Pd5Ag [C2/m], +1% equibiaxial strain in (001); HSE06; density of states within about 0.2 eV of the Fermi level: 1.106 states/eV per atom
Pt2NiSi3 [R3m], -3% equibiaxial strain in (11-20); HSE06; density of states within about 0.2 eV of the Fermi level: 0.315 states/eV per atom; energy relative to the unstrained cell: 15.18 meV/atom; mean in-plane stress, positive in tension: -4.986 GPa
Ca3Au2AgTl3 [P-62m], +3% biaxial strain in the (0001) plane; TM (remark: doubtful); density of states within about 0.2 eV of the Fermi level: 0.567 states/eV per atom
CdMn3Se2Te2 [R3m]; LDA (remark: not the ground state); density of states within about 0.2 eV of the Fermi level: 0.437 states/eV per atom; spin polarisation near the Fermi level: -82.56 %; largest spin moment on one atom: 4.559 μB